First-principles data

GaInPd2 in P63/mmc, (10-10) slab, 10.8 Å film | r²SCAN | density of states N(E) averaged over approximately E_F ± 0.2 eV 0.361 states/eV per atom
PdBi2 in Fm-3m, (110) slab, 11.9 Å film | PBEsol | density of states N(E) averaged over approximately E_F ± 0.2 eV 0.383 states/eV per atom
PbAgCe in P63mc | SCAN+rVV10 | density of states N(E) averaged over approximately E_F ± 0.2 eV 0.231 states/eV per atom | spin polarization ratio near the Fermi energy 55.06 % | maximum site-projected spin moment 0.992 μ_B
CuHf3 in P4/mmm | HSE06 | density of states N(E) averaged over approximately E_F ± 0.2 eV 0.557 states/eV per atom | mean Fermi velocity ⟨v_F⟩ 2.965 10⁵ m/s
Pd2TiZr, (110) thin film, about 13 Å thick (on the ordered crystal's own axes), with Zn for the outermost Pd | HSE06 | density of states N(E) averaged over approximately E_F ± 0.2 eV 0.497 states/eV per atom | spin polarization ratio near the Fermi energy -7.70 % | maximum site-projected spin moment 1.426 μ_B
ZnPtRhSc in F-43m, (110) slab, 8.8 Å film | r²SCAN | density of states N(E) averaged over approximately E_F ± 0.2 eV 0.419 states/eV per atom
Au3CuIn in Pmmn, (100) surface, 8.3 Å film | MS-B86bl (remark: doubtful) | density of states N(E) averaged over approximately E_F ± 0.2 eV 0.365 states/eV per atom
RhTa8 in I4/mmm, (110) slab, 13.6 Å film | LDA | density of states N(E) averaged over approximately E_F ± 0.2 eV 0.936 states/eV per atom
CsF2 in I4/mmm, (001) slab, 17.8 Å film | r2SCAN+SOC | density of states N(E) averaged over approximately E_F ± 0.2 eV 0.478 states/eV per atom
Ni3Co2 in I4/mmm, (110) slab, 3.4 Å film | HSE06 (remark: doubtful: the run may have ended in a false, metastable or unconverged electronic or spin state) | density of states N(E) averaged over approximately E_F ± 0.2 eV 0.252 states/eV per atom | spin polarization ratio near the Fermi energy 10.51 % | maximum site-projected spin moment 2.216 μ_B
HfPdAu2 in Pmmn, (001) surface, 20.0 Å film | LDA | density of states N(E) averaged over approximately E_F ± 0.2 eV 0.470 states/eV per atom
GaPtTi in P63/mmc, (11-20) slab, 8.7 Å film | r2SCAN+rVV10 | density of states N(E) averaged over approximately E_F ± 0.2 eV 0.775 states/eV per atom
Sr6Pt2Au in P-31m, (10-11) surface, 9.5 Å film | PBEsol | density of states N(E) averaged over approximately E_F ± 0.2 eV 0.595 states/eV per atom
Co6Nb5Ta2 in R-3m, (10-11) slab, 8.4 Å film | PBEsol | density of states N(E) averaged over approximately E_F ± 0.2 eV 1.353 states/eV per atom
Ga2Pt4HfY in P-6m2 | r²SCAN | density of states N(E) averaged over approximately E_F ± 0.2 eV 0.454 states/eV per atom
Ga2Ca2Sr in I4/mmm, (100) slab, 7.3 Å film | vdW-DF | density of states N(E) averaged over approximately E_F ± 0.2 eV 0.865 states/eV per atom